DFT results

single Ru adatom at a B step (with a triangular microfacet) of Ru(0001), with Sn in every third edge site; transition-state theory on RPBE with PBEsol's prefactor (remark: the same calculation in r2SCAN+rVV10 missed its lab check on barriers; functionals disagree on its spin; the added element's arrangement is assumed); per-path rate constant for adatom hopping on the terrace at 25 °C: 0.19 s⁻¹; per-path rate constant for adatom hopping on the terrace at 100 °C: 89 s⁻¹; per-path rate constant for adatom hopping on the terrace at 250 °C: 98000 s⁻¹; per-path rate constant for adatom hopping on the terrace at 400 °C: 4.8e+06 s⁻¹
trigonal Pd<sub>2</sub>Al<sub>3</sub> (space group P-3m1), 0.2 at% Pd above stoichiometry; RPBE + dilute-defect thermodynamics (remark: the same calculation in r2SCAN missed its lab check on diffusion in compounds); effective activation energy of Al vacancy diffusion along the c axis at 300 °C (formation + migration): 2.39 eV; Q<sub>eff</sub> (Al interstitial, ∥ c, 300 °C), formation plus migration: 1.28 eV
pseudomorphic Zn on Fe(100), 2 monolayers; r²SCAN+rVV10; work function: 4.24 eV; shortest adlayer–Fe(substrate) interatomic distance, first adlayer: 2.55 Å; q<sub>Bader</sub> per atom (first layer): -0.11 e; magnitude of the Hirshfeld spin population N↑ − N↓ per atom in the top layer: 0.02 μ_B
reaction of adsorbed cyclo[C(CHCH)CHCHCHCH] with adsorbed O to adsorbed cyclo[C(CCH)CHCHCHCH] and OH on Mo(110); RPBE//rev-vdW-DF2; E<sub>TS</sub> − E<sub>IS</sub>, with the reactants adsorbed separately as the initial state: 1.88 eV
cubic PdAl (space group P2<sub>1</sub>3), off-center O on the Pd site; PBEsol + defect scattering theory (remark: not checked against measurements); dilute-limit defect resistivity per at.%: 58.9 μΩ cm per at.%
O-vacancy defect in a-In-Ga-Zn-O of metal composition In:Ga:Zn = 10:1:1 (atomic), 177-atom cell, configuration 5; DD-PBE0 (remark: a learned potential made the glass; not checked against measurements); defect level +2/0 below E<sub>C</sub> (positive = below the CBM), with each charge state at its minimum-energy site: -0.10 eV
aqueous conversion of [CeF3(H2O)5]⁺ (dodecahedral, singlet) to [CeF3(H2O)4]⁺ (pentagonal bipyramidal, singlet), mass-balanced with liquid-phase water; ωB97M-V/SMD//B3LYP-D4 with no outer waters (remark: not checked against measurements); standard Gibbs free energy change at 25 °C: 1.9 kJ mol⁻¹
amorphous SiO<sub>2</sub> slab bearing 4.1 OH per square nanometer of surface, band of the symmetric C-H stretch of CH3 bonded to O (2 modes per cell) at the reacting site after the step O-H* + SiPh(OMe)3 → O-SiPh(OMe)2* + MeOH, cell area 1.5 nm²; GGA-PBEsol (remark: one small patch, and a learned potential made the glass; the product may have lower forms); average length of the stretching bonds: 1.105 Å